formula, case, method, remark, result
amorphous InGaZnO₄ (a-InGaZnO₄), "O vacancy (charge +1; the missing O was bonded to 2 Ga and 1 Zn; nearest metals Ga at 1.7 Å, Zn at 1.9 Å, In at 2.8 Å, Ga at 2.8 Å and In at 3.4 Å)", HSE06 on r²SCAN geometries, not checked against measurements; a learned potential made the glass; this form is never the stable one in HSE06, "rms width of the whole ESR spectrum from In, Ga and H hyperfine coupling 62.7 mT; rms EPR linewidth ΔB_rms (whole pattern, In, Ga and H hyperfine structure, top-contributing nucleus left out) 15.6 mT; participation ratio (PR) of the spin density as a fraction of a roughly 170-atom cell 0.038"
amorphous Ga2O3, "interstitial H (charge 0; as unbonded H; nearest metals Ga at 2.4 Å, Ga at 2.4 Å, Ga at 2.5 Å, Ga at 2.7 Å and Ga at 3.0 Å)", DFT-r2SCAN, not checked against measurements; a learned potential made the glass; this form is never the stable one in HSE06, "rms width of the whole ESR spectrum from In, Ga and H hyperfine coupling 23.7 mT; rms EPR linewidth ΔB_rms (whole pattern, In, Ga and H hyperfine structure, top-contributing nucleus left out) 3.7 mT; participation ratio (PR) of the spin density as a fraction of a roughly 180-atom cell 0.017"
amorphous oxide of Ga and Zn in the atomic ratio 1:2, "O vacancy holding one H (charge 0; as H on metal; the missing O was bonded to 4 Zn; nearest metals Zn at 1.7 Å, Zn at 2.0 Å, Zn at 2.3 Å, Zn at 2.7 Å and Zn at 3.2 Å)", DFT-r2SCAN, not checked against measurements; a learned potential made the glass; it may ionize in a larger cell; this form is never the stable one in HSE06, "rms width of the whole ESR spectrum from In, Ga and H hyperfine coupling 109.0 mT; rms EPR linewidth ΔB_rms (whole pattern, In, Ga and H hyperfine structure, top-contributing nucleus left out) 1.3 mT; participation ratio (PR) of the spin density as a fraction of a roughly 160-atom cell 0.034"
a-InGaZnO (In:Ga:Zn = 1:3:2), "O vacancy (charge +1; the missing O was bonded to 2 Ga and 1 Zn; nearest metals Ga at 1.7 Å, Zn at 2.9 Å, Ga at 3.0 Å, Ga at 3.1 Å and Ga at 3.3 Å)", DFT-r2SCAN, not checked against measurements; a learned potential made the glass; this form is never the stable one in HSE06, "rms width of the whole ESR spectrum from In, Ga and H hyperfine coupling 121.1 mT; rms EPR linewidth ΔB_rms (whole pattern, In, Ga and H hyperfine structure, top-contributing nucleus left out) 27.7 mT; participation ratio (PR) of the spin density as a fraction of a roughly 170-atom cell 0.023"